Simulation summary

C28H24Cu2N6O12 in P-1 by HSE06 → theoretical band gap 3.38 eV